Calculated properties

We ran DFT (r2SCAN) on Cr at the Σ9 symmetric tilt boundary with GB plane (114) and tilt axis [11̄0] in bcc Mo (solute on the Mo site 3.4 Å away from the interface plane, boundary area of 0.84 nm² per solute atom) (remark: this method missed its lab check) and found that its energy of the segregated solute minus that of the solute on a substitutional site in bulk Mo is -0.05 eV.